{"formula": "zinc-blende boron nitride", "case": "C_N-O_N complex, charge 0, Cs symmetry", "xc": "HSE06 at r²SCAN's lattice", "mean distance from C to 4 B neighbours (for the defect's C) [Å]": 1.551, "mean distance from O to 3 B neighbours (for the defect's O) [Å]": 1.614}